{"compound": "hexagonal Y3Mg3CuZn2", "space_group": "P-62m, No. 189", "method": "r2SCAN", "nearest-neighbour Mg–Cu distance [angstrom]": 2.74, "nearest-neighbour Mg–Zn distance [angstrom]": 2.91, "nearest-neighbour Y–Cu distance [angstrom]": 3.06}